Calculated properties

Q: What does r2SCAN with HSE06 band edges give for a Be_{Ga} center in corundum-type Ga2O3 (remark: a further charge may be stable; this method missed its lab check)?
A: The lowest charge state that is stable is -1 e.

Task: estimate the LC-ωPBE-D3(BJ)/SMD//B3LYP-D4 result for the aqueous oxidation of the Si-Si bond of Si(OH)3-SiH2PH2 (a cluster model of phosphorus-doped silicon) by peracetic acid (3 extra explicit H2O, [etchant] = 1 M, multistep oxidation pathway) (remark: this method missed its lab check; the change with temperature is unreliable).
Answer: log₁₀(k_TST/s⁻¹) per bond (80 °C, [etchant] = 1 M) -2.0

Q: What does r2SCAN+rVV10 give for the ligand transfer F* + SiCl4 → Cl* + SiFCl3, which hands Cl to a top Hf atom (originally bonded to 6 F; already with 2 Cl in place of as many F) on HfF4(100) (surface area of 1.52 nm² per cell)?
A: The q_Bader(Hf, reacting atom) at the TS is 2.74 e, the q_Bader(F, reacting atom) at the TS is -0.84 e, the q_Bader(Si, reacting atom) at the TS is 3.02 e and the q_Bader(Cl, reacting atom) at the TS is -0.67 e.

Q: What does HSE06 ΔSCF on r2SCAN geometries give for Ca on Zr's site next to F on O's site in monoclinic ZrO2 (P21/c) (charge -1, on the O site with 3 Zr at 2.05 to 2.16 Å, atom: F with 2 Zr at 2.11 to 2.24 Å, 1 Ca at 2.24 Å and 2 O at 2.50 to 2.63 Å, part of the defect) (remark: such values missed their lab check, which had only other elements)?
A: The F 1s XPS chemical shift vs. F on the O site (q = +1) is -0.75 eV.

Task: estimate the HSE06 result for a Va_{Si}-S_{C} pair in 4H-SiC (No. 186) (4H polytype, charge -1, spin 1/2, on the hexagonal site of C and the quasi-cubic site of Si, about C1 symmetry, nucleus: Si with 4 C at 1.84 to 1.89 Å, 1.84 Å from the atom with the most spin) (remark: the isotropic part lacks core polarization).
Answer: weakest principal silicon-29 hyperfine coupling 32.6 MHz, ²⁹Si A-tensor principal component of second-largest magnitude 33.1 MHz and ²⁹Si principal hyperfine coupling constant of largest magnitude 35.4 MHz

Q: What does PBEsol on HSE06 geometries give for a Na_{Zn}-N_{O} pair in B4 ZnO (charge +2, spin 1, about C1 symmetry, nucleus: O with 4 Zn at 1.92 to 1.98 Å, 2.96 Å from the atom with the most spin)?
A: The Fermi contact hyperfine coupling a_iso of ¹⁷O is -3.67 MHz, the A_dip(¹⁷O) (A∥ = A_iso + 2A_dip) is -1.89 MHz, the ¹⁷O nuclear quadrupole coupling e²Qq/h is -0.77 MHz and the spin-up minus spin-down electron count in the atom's Voronoi cell is 0.023 electrons.

Task: estimate the LAK on r2SCAN geometries result for an O atom (neighbours Ga at 1.84 Å (which has 4 O), Ga at 1.85 Å (4 O), Zn at 1.93 Å (4 O); 3.76 Å from the defect) at an O vacancy (charge +2; the missing O was bonded to 2 Ga and 1 Zn; nearest metals Ga at 1.9 Å, Zn at 2.0 Å, Ga at 2.7 Å, Ga at 3.3 Å and Zn at 3.4 Å) in amorphous oxide of Ga and Zn in the atomic ratio 1:1 (remark: such values missed their lab check; a learned potential made the glass).
Answer: ¹⁷O C_Q 3.79 MHz and EFG asymmetry parameter η 0.08

Task: estimate the r2SCAN ΔSCF on r2SCAN+rVV10 geometries result for an In atom (in C2H6In; bonded to 2 C, and to O of the surface) of reacted InMe3 (split into C2H7InO (with OH from the slab, with no bond to the surface) and CH3 (on Si)) on fully OH-functionalized Si(111), one OH per top-layer atom (surface concentration Γ = 0.87 nm⁻²) (remark: its lab check passed, but had no case like this; an idealized termination; its calibration, in a metal, may not carry over; other products may be lower; less sure, as electrons probably drifted into a level that the hole pulls down).
Answer: In 3d5/2 core-level binding energy (CLBE, from the surface's pre-adsorption vacuum level, aligned to one measured peak) 450.20 eV

Task: estimate the r2SCAN ΔSCF on r2SCAN+rVV10 geometries result for an N atom (in C6H18N3Zr; bonded to 2 C and Zr; accepting an H bond from N; one of 3 alike) of the adsorbed product of the step N-H* + Zr(NMe2)4 → N-Zr(NMe2)3* + HNMe2 on TiN(111) with NH adsorbed at 100% of the lattice positions that the next N atoms would occupy (surface concentration Γ = 1.08 nm⁻²) (remark: not checked against measurements; an idealized termination; the product may have lower forms).
Answer: initial-state part of the N 1s shift (relative to N bonded to 2 C and Zr in gaseous Zr(NMe2)4, after adding the adsorbate-free surface's work function) -1.00 eV

Task: estimate the rev-vdW-DF2 result for CH2 substituting for N in freestanding monolayer h-BN (remark: the same atoms are lower as another defect; the conduction band edge is a weakly bound state; such values missed their lab check).
Answer: (1+/0) donor level below the conduction band 2.88 eV and (0/1−) acceptor level below the conduction band 2.31 eV

Task: estimate the r2SCAN+rVV10//rev-vdW-DF2 result for Al(CH3)2Cl adsorbed on Al-terminated RuAl(100) precovered with 2.5 (EtCp) per nm² (in-plane cell area 1.61 nm²) (remark: the same calculation in rev-vdW-DF2 missed its lab check on clean surfaces; the search may have missed a lower arrangement of the layer).
Answer: adsorption energy, with more negative values meaning stronger binding -1.15 eV

Q: What does transition-state theory with Eckart tunneling on ωB97M-V//ωB97X-D3(BJ) give for the bimolecular gas-phase exchange AlH2F + SiH4 → AlH3 + SiH3F (remark: not checked against measurements)?
A: The log₁₀ of the second-order rate constant (cm³ molecule⁻¹ s⁻¹) in the infinite-pressure limit at 100 °C is -20.6, the log₁₀ of the second-order rate constant (cm³ molecule⁻¹ s⁻¹) in the infinite-pressure limit at 200 °C is -18.9, the log₁₀ of the second-order rate constant (cm³ molecule⁻¹ s⁻¹) in the infinite-pressure limit at 300 °C is -17.8 and the log₁₀ of the second-order rate constant (cm³ molecule⁻¹ s⁻¹) in the infinite-pressure limit at 400 °C is -17.0.

Q: What does HSE06 give for Gd on Mg's site in Mg3CdTe4 (P-43m) (an ordered alloy, with the pure elements as reservoirs) (remark: the guest's 4f shell is frozen; not checked against measurements)?
A: The formation energy with the Fermi level at midgap is -0.68 eV, the thermodynamically stable charge state at E_F = E_VBM + E_g/2 is 1 e, the charge-state +1 formation energy (E_F at the VB maximum) is -2.05 eV and the charge-state -1 formation energy (E_F at the VB maximum) is 3.03 eV.

Task: estimate the PBEsol ΔSCF on r2SCAN+rVV10 geometries result for a surface F atom (bonded to Hf; 1.8 Å below the adsorbate-free surface's top heavy atom) beside intact adsorbed Mo(CO)6 on am-HfO2 with a surface F concentration of 6.7 at./nm² (surface concentration Γ = 0.84 nm⁻²) (remark: its lab check passed, but had no case like this; one small patch, and a learned potential made the glass; the surface is metastable, as it has a lower form).
Answer: F 1s core-level binding energy (CLBE, from the surface's pre-adsorption vacuum level, aligned to one measured peak) 690.26 eV

Q: What does r²SCAN give for Zn2SnO4 (P4122) with F at 1.5×10²¹ cm⁻³ on 3.12% of O sites (periodic neutral doping, mixed 3 Zn / 1 Sn neighbour shell, cell fixed at the r2SCAN lattice of the undoped host, site symmetry 1, no SOC) (remark: the same calculation in HSE06 missed its lab check; another form is close in energy, and other methods may prefer it)?
A: The calculated energy gap change due to doping, between the band edges of host character is -0.074 eV.

Q: What does r2SCAN+rVV10//rev-vdW-DF2 give for the loss of one H atom from adsorbed CH3OH to the Ru(10-15) surface, leaving CH3O* and H*, at a CO precoverage of 8.9 per nm² (in-plane cell area 1.35 nm²) (remark: the same calculation in rev-vdW-DF2 missed its lab check on clean surfaces' barriers; the layer rearranges into a higher form than its reference, and a lower one may exist; the search may have missed a lower arrangement of the layer; any barrier to entering the layer is left out)?
A: The apparent activation energy relative to the gas-phase reactant is -0.49 eV.